First-principles data

* an O vacancy with added 2 H near the interface of amorphous HfO2 on amorphous SiO2 (model 2), 1.0 Å into the amorphous HfO2 from interface 1: HISS (remark: one site in one model; the passivant doesn't stay bonded at the defect; a nearby site is lower; a lower state of another sort isn't counted; the same calculation in HSE06 missed its lab check) E(+4/+2) − E_V, with E_V of amorphous HfO₂ 3.28 eV
* V_O with 2 added H near the a-HfO₂/a-Al₂O₃ interface, 0.1 Å into the amorphous Al2O3 from interface 1: r2SCAN meta-GGA (remark: one site in one model; includes a wider rearrangement of the stack; the same calculation in HSE06 missed its lab check) E(+2/0) − E_V, with E_V of amorphous HfO₂ 2.92 eV
* a Ga vacancy near the interface of HfO2 on GaAs(110), 7.1 Å into the GaAs from interface 2, the lower (110) face of GaAs against HfO2, at a site bonded to 4 As: HSE06 hybrid DFT (remark: one site in one model; the defect moves or rebonds away from this site; this method missed its lab check) E(+1/-2) − E_V, with E_V of amorphous HfO₂ 3.61 eV, (+1/-2) charge transition level below the CBM of amorphous HfO₂ 1.94 eV
* Zn_Hf near the a-HfO₂/a-In₃GaZn₂O₈ interface, 1.7 Å into the amorphous HfO2 from interface 2, at a site bonded to 6 O: HSE06 hybrid DFT (remark: one site in one model; involves a charge at which the stack's own anions bond to each other; not converged with the cell's size; this method missed its lab check) E(0/-2) − E_V, with E_V of amorphous HfO₂ 1.64 eV, (0/-2) charge transition level below the CBM of amorphous HfO₂ 3.92 eV
* O interstitial near the amorphous HfO₂/amorphous InGa₃Zn₂O₈ interface, 3.1 Å into the amorphous HfO2 from interface 1, bonded to 1 Hf + 2 O at charge +2, bonded to 4 Hf at charge -2: HSE06 hybrid DFT (remark: one site in one model; a metastable level; includes a wider rearrangement of the stack; the defect moves or rebonds away from this site; not converged with the cell's size; its depth differs with its charge; this method missed its lab check) E(-1/-2) − E_V, with E_V of amorphous HfO₂ 1.43 eV, (-1/-2) charge transition level below the CBM of amorphous HfO₂ 4.12 eV